Tl2VF6 [Fm-3m], +1.6% uniaxial strain along [111], other dimensions held | DFT-PBEsol | magnetization M: 0.1 μB/atom
orthorhombic SnRhIrMn [Pmmm], fixed MnCoIrSn cell | MS-B86bl (remark: doubtful: it relaxed to a cell whose proportions differ from the given one's by over 8%) | magnetization M: 1.2 μB/atom
monoclinic MnRuTe₄ [P2/m] | r2SCAN+SOC | magnetization M: 0.5 μB/atom
orthorhombic ordered SmAgZn₀.₅Hg₀.₅Ga₂ [C222] | DFT-r2SCAN | magnetization M: 1.2 μB/atom
cubic PdCoSi [F4̄3m], fixed IrPdSi cell | DFT-r2SCAN | magnetization M: 0.1 μB/atom
hexagonal Cr₃N [P6̄m2] | DFT-r2SCAN (remark: doubtful) | magnetization M: 0.1 μB/atom
tetragonal IrCeSi₃ [I4mm] | PBEsol+U+SOC (remark: doubtful) | magnetization M: 0.0 μB/atom
orthorhombic IrLi₃O₄ [Cmmm] | DFT (LDA) (remark: not the ground state) | magnetization M: 0.2 μB/atom
orthorhombic MnSr₂O₃ [Immm], uniaxial strain ε = -1% along [010] | DFT-r2SCAN | magnetization M: 0.6 μB/atom
rhombohedral MoCu₂Br₆ [R3̄], ε_biax = -2.4% in the (0001) plane | DFT (LDA) | magnetization M: 0.2 μB/atom
rhombohedral EuNaS₂ [R3̄m] | DFT-r2SCAN | magnetization M: 1.5 μB/atom
B2 cobalt monosilicide, uniaxial strain ε = +1% along [001] | DFT-HSE06 | magnetization M: 0.5 μB/atom
tetragonal Ru₂MnTi [P4/mmm] | optB86b-vdW | magnetization M: 0.8 μB/atom
VInPF6 [P3] | N12-SX | magnetization M: 0.3 μB/atom
hexagonal manganese disilicide [P6₄22] | DFT (LDA) | magnetization M: 0.3 μB/atom
tetragonal Co₄Mn₃Ge [I4/mmm], ε_biax = -0.8% in the (100) plane | DFT-PBEsol | magnetization M: 1.6 μB/atom